Simulation summary

DFT-PBEsol gives Sr$_{2}$Sb$_{2}$O$_{2}$S$_{3}$ (space group C2/m, monoclinic) ((001) biaxial strain, ε = +1.2%) an E$_{strain}$ of 2.077 meV atom⁻¹ and a mean in-plane stress (negative in compression) of 1.274 GPa.
DFT (LDA) predicts that B$_{2}$NP (space group Pmc2$_{1}$, orthorhombic) ((001) biaxial strain, ε = +1.2%) has an E$_{strain}$ of 4.693 meV atom⁻¹ and a mean in-plane stress (negative in compression) of 7.449 GPa.
SevenNet-l3i5 (machine-learned potential) predicts that hexagonal Pd2Ge (space group P-62m) (+3% biaxial strain in the (0001) plane) has an E$_{strain}$ of 3.488 meV atom⁻¹ and a mean in-plane stress (negative in compression) of 1.080 GPa.
r2SCAN+D4+SOC gives GaAl$_{3}$P$_{2}$Sb$_{2}$ (space group P$\bar{4}$m2, tetragonal) (+2% strain along the [001] axis, no transverse cell relaxation) an E$_{strain}$ of 3.102 meV atom⁻¹ and a uniaxial tensile stress (negative in compression) of 2.042 GPa.